DFT results

Within r2SCAN+rVV10, for the best-conducting or the mean polarisation, barium osmium boride (BaOs₂B₂) (space group I4/mmm, tetragonal) (remark: above a zero of ε1 at 1.26 eV that is too damped to count) is found to have an E_pl of the lowest plasmon mode (best-conducting or average polarization) of 13.08 eV.
Dy5S6 (space group C2/m) was studied in r2SCAN, for the best-conducting or the mean polarisation, where its E_pl of the lowest plasmon mode (best-conducting or average polarization) equals 2.22 eV.
magnesium boride (Mg₅B) (space group P6/mmm, hexagonal) (wavelength: 250, thickness: 10) was studied in PBE, for the best-conducting or the mean polarisation, where its E_pl of the lowest plasmon mode (best-conducting or average polarization) equals 11.16 eV.
the K-Na-Li-Bi compound KNa₂Li₂Bi₄ (space group I4mm, tetragonal) was studied in r2SCAN+rVV10, for the best-conducting or the mean polarisation, where its E_pl of the lowest plasmon mode (best-conducting or average polarization) equals 11.32 eV.
Ti₂AlC MAX phase (space group P6₃/mmc, hexagonal) (wavelength: 450, thickness: 10) was studied in PBE, for the best-conducting or the mean polarisation, where its E_pl of the lowest plasmon mode (best-conducting or average polarization) equals 16.05 eV.
covellite CuS (space group P63/mmc) was studied in r2SCAN+rVV10, for the best-conducting or the mean polarisation, where its E_pl of the lowest plasmon mode (best-conducting or average polarization) equals 1.78 eV.
Within r2SCAN+rVV10, for the best-conducting or the mean polarisation, Ac₂BiSbO₂ (space group P-4m2, tetragonal) is found to have an E_pl of the lowest plasmon mode (best-conducting or average polarization) of 3.66 eV.
Within r2SCAN, for the best-conducting or the mean polarisation, the K-Mg-Pd compound K₂MgPd₂ (space group P4/nmm, tetragonal) is found to have an E_pl of the lowest plasmon mode (best-conducting or average polarization) of 4.58 eV.